First-principles data

With r²SCAN+D3(BJ), we obtain for the (11-20) facet of Sc₂N in P6₃mc, No. 186 (slab thickness = 6.4 Å) a DOS near E_F (about ±0.2 eV) of 1.037 states/eV per atom. With DFT-r2SCAN, we obtain for the (100) facet of Mg₂Sn₅ in P4/mbm, No. 127 (slab thickness = 15.6 Å) a DOS near E_F (about ±0.2 eV) of 0.402 states/eV per atom. Calculations on the (110) facet of Y₄IrAg₃ in P4/mmm, No. 123 (slab thickness = 12.4 Å) with MVS (remark: doubtful) yield a DOS near E_F (about ±0.2 eV) of 0.711 states/eV per atom. With DFT-HSE06, we obtain for the (11-20) facet of Ba₂MgAu₆Si in R-3m, No. 166 (slab thickness = 6.7 Å) (remark: doubtful) a DOS near E_F (about ±0.2 eV) of 0.172 states/eV per atom. With rev-vdW-DF2, we obtain for the (110) surface of Pt3Pd2 in I4/mmm (7.8 Å film) a DOS near E_F (about ±0.2 eV) of 1.762 states/eV per atom. Calculations on the (100) surface of YCo2Ge2 in P4/nmm (8.0 Å film) with DFT (LDA) yield a DOS near E_F (about ±0.2 eV) of 0.745 states/eV per atom. Calculations on the (001) facet of In₂Te in C2/m, No. 12 (slab thickness = 6.2 Å) with DFT-HSE06 (remark: doubtful) yield a DOS near E_F (about ±0.2 eV) of 0.343 states/eV per atom. With DFT-HSE06, we obtain for the (010) facet of La₆BiSe₅ in C2/m, No. 12 (slab thickness = 13.0 Å) a DOS near E_F (about ±0.2 eV) of 0.347 states/eV per atom. Calculations on a (11-20) film of Ca₂LaAg₂Ge₂ (approximately 11 Å thick, indexed in the ordered unit cell, with Cu on the outermost Ag sites) with HSEsol yield a DOS near E_F (about ±0.2 eV) of 0.353 states/eV per atom. With N12, we obtain for the (0001) facet of Y₂Pt₆P in R-3m, No. 166 (slab thickness = 22.7 Å) a DOS near E_F (about ±0.2 eV) of 0.310 states/eV per atom. With DFT-HSE06, we obtain for the (001) facet of NbRh in Pmma, No. 51 (slab thickness = 14.4 Å) a DOS near E_F (about ±0.2 eV) of 0.750 states/eV per atom. Calculations on TaMn2B4 in Immm with DFT (LDA) yield a DOS near E_F (about ±0.2 eV) of 0.390 states/eV per atom, a spin polarization near the Fermi level of -9.69 % and a largest local magnetic moment (spin contribution) of 1.756 μ_B. With DFT-HSE06, we obtain for BaPd₂P₄ in I4/mmm, No. 139 a DOS near E_F (about ±0.2 eV) of 0.194 states/eV per atom. With PBEsol+SOC, we obtain for LaYCo₂ in Amm2, No. 38 a DOS near E_F (about ±0.2 eV) of 1.038 states/eV per atom. With DFT-PBEsol, we obtain for Zr₅Ru₄Ni in P4/mmm, No. 123 a DOS near E_F (about ±0.2 eV) of 0.614 states/eV per atom. With BEEF-vdW, we obtain for a (11-20) film of BaPdP (thickness ≈ 8 Å, indices referred to the ordered cell) a DOS near E_F (about ±0.2 eV) of 0.757 states/eV per atom.